DFT results

At the PBEsol+D3(BJ) level, SrHOBr (space group P63mc) shows a mean electronic relative permittivity of 3.073, a long-wavelength refractive index (mean over directions) of 1.753 and a birefringence (extraordinary less ordinary index) of -0.011.
At the DFT-r2SCAN level, MgY2HfO6 (space group R-3) shows an elastic constant C13 of 39.50 GPa, an elastic constant C33 of 137.6 GPa, an elastic constant C44 of 51.57 GPa, a Poisson's ratio (Hill average) of 0.246, a longitudinal speed of sound in a polycrystal of 5.836 km/s and a transverse speed of sound in a polycrystal of 3.385 km/s.
At the DFT-HSE06 level, Mo3Co (space group Pm-3n) (in the unit cell of Mo3Al) shows a net magnetic moment of 0.7 μB per atom.
At the DFT-HSE06 level, RaCd2Sb2 (space group P-3m1) (in the unit cell of RaCd2As2) (remark: without LO-TO splitting) shows a highest zone-center phonon frequency of 175 cm⁻¹.
At the DFT-HSE06 level, ordered MgS0.2Se0.8 (space group I4/mmm) shows a computed band gap of 2.8 eV.
At the DFT-r2SCAN level, Y4SbS3 (space group Cmmm) shows an electron-phonon coupling constant λ of 0.474 and an electrons' mean free path at 300 K of 4.780 nm.
At the DFT-HSE06 level, Mn2CoIn (space group F-43m) (-1.5% biaxial strain in the (111) plane) (remark: not the ground state; doubtful) shows a volume of 17 Å³ per atom.
According to DFT-PBEsol, CsLiCu2Br4 (space group I222) (-1% [100] uniaxial strain) has a lowest optical phonon at the zone centre (negative if imaginary) of 13.64 cm⁻¹, a mean electronic relative permittivity of 3.355 and a long-wavelength refractive index (mean over directions) of 1.832.
At the DFT-PBEsol level, InSeS (space group P21/c) shows a formation energy of -0.4 eV per atom.
According to r²SCAN0, BeMg2ZnTe4 (space group P-42m) has an energy of mixing from BeZn3Te4 and BeMg3Te4 in the P-43m structure of 10.68 meV/atom.
At the HISS+SOC level, Zr2P2O (space group C2/m) shows a density of states within about 0.2 eV of the Fermi level of 0.054 states/eV per atom.
According to rVV10, PbHgSe2 (space group R3m) has a volume of 34 Å³ per atom.
At the DFT-PBEsol level, NaTlSeTe (space group I2_12_12_1) shows a lowest optical phonon at the zone centre (negative if imaginary) of 19.93 cm⁻¹.
According to optB86b-vdW, Ti3N2 (space group R-3c) has a computed band gap of 0.0 eV.
At the DFT-r2SCAN level, SrAg2PbCl6 (space group R-3) (-1.5% [1-100] uniaxial strain) shows an energy relative to the unstrained cell of 0.371 meV/atom and a uniaxial stress, positive in tension of -0.270 GPa.
According to DFT-PBEsol, Na2YAuI5Br (space group P1) has a bulk modulus of 12 GPa.
According to MACE-MPA-0 (machine-learned potential), In4AlAs3Sb2 (space group R3m) has a shear modulus (Hill average) of 19.18 GPa, a Young's modulus (Hill average) of 50.61 GPa, an elastic constant C11 of 77.39 GPa, an elastic constant C12 of 33.69 GPa, an elastic constant C13 of 28.45 GPa and an elastic constant C33 of 84.79 GPa.
According to TM, MgRh3B (space group Amm2) has a volume of 13 Å³ per atom.
At the DFT-r2SCAN level, ordered HgS0.5Se0.5 (space group P3m1) shows a formation energy of -0.2 eV per atom.
At the r²SCAN+D3(BJ) level, Ga2SeS (space group P3m1) (+1.5% uniaxial strain along [1-100]) shows an energy relative to the unstrained cell of 1.636 meV/atom and a uniaxial stress, positive in tension of 1.510 GPa.
At the DFT-PBEsol level, KSeO2H (space group P2_1/m) (remark: without LO-TO splitting) shows a highest zone-center phonon frequency of 1802 cm⁻¹.
According to DFT-r2SCAN, L12 TiPd3 (+1.5% biaxial strain in (111), no Poisson relaxation) (remark: without LO-TO splitting) has a highest zone-center phonon frequency of 203 cm⁻¹.
At the HISS level, In2Ga2AsSb2P (space group Pm) shows a computed band gap of 0.5 eV.
At the rVV10 level, K2Li4BiAs (space group Pmm2) shows a volume of 26 Å³ per atom.